With GGA-PBEsol, we obtain for InAlO3 (space group Cc) (remark: doubtful) a hole mass (harmonic mean over directions) of 8.872 m_e. With GGA-PBE, we obtain for titanium orthosilicate (space group No. 109) a calculated band gap of 1.59 eV. With optB88-vdW, we obtain for the (001) surface of rock-salt ScN (space group Fm-3m) (9.0 Å film) (remark: doubtful: it includes the strain energy of another functional's geometry) a surface energy of 1.55 J/m2. With HSE06@PBE, we obtain for the (100) body-centered tetragonal zinc oxide surface (8.3 Å film) a calculated smallest direct gap of 2.878 eV. When bulk ZnO (hexagonal, P63mc) is measured, the band gap is 3.3 eV. With GGA-PBEsol, we obtain for HfTi3O8 (space group No. 12) a lattice constant a of 9.270 Å, a lattice constant b of 6.028 Å, a lattice constant c of 4.654 Å and a β of the conventional cell of 90.38 °. With rigid-ion Morse (force field), we obtain for Mg4Ti2SiGeO12 (space group No. 146) a volume of 10.1 Å³/atom. With LDA, we obtain for ZrWSi (space group P-62m) (remark: doubtful: it includes the strain energy of another functional's geometry) a formation energy of -0.56 eV/atom. Calculations on a 2D sheet of indium monoselenide (space group No. 160) (3 layers) with r2SCAN+D3(BJ) yield an ionization potential of 5.75 eV. Calculations on the (11-20) ScInO3 surface (space group No. 161) (8.1 Å film) with GGA-PBEsol yield a calculated smallest direct gap of 2.089 eV. With GGA-PBE, we obtain for a sheet of VReSe4 a calculated band gap of 1.01 eV. Calculations on the (110) CoRu surface (space group No. 123) (3.6 Å film) with GGA-PBE yield a work function of 4.35 eV. Calculations on the (010) surface of SnGeSi4 (space group Imm2) (4.0 Å film, hydrogen-capped) with HSE yield an ionization potential of 5.24 eV. Calculations on SrCaScVO6 (space group No. 82) with PET-MAD-S 1.6+D3(BJ) (machine-learned potential) (remark: doubtful: the cell and its end members may not have kept one structure) yield an energy of mixing from Sr2ScVO6 and Ca2ScVO6 in the I4/m structure of 4.872 meV/atom. With LDA, we obtain for neutral Fe on the Sn site in Fe3Sn (space group No. 225) (32-atom cell, Sn-rich) (remark: doubtful: it includes the strain energy of another functional's geometry) a formation energy of 0.25 eV. Calculations on Si2GeC (space group No. 115) with PBE+D2 yield a calculated band gap of 0.00 eV. With r²SCAN, we obtain for Zn3SO2 (space group No. 36) a formation energy of -1.39 eV/atom.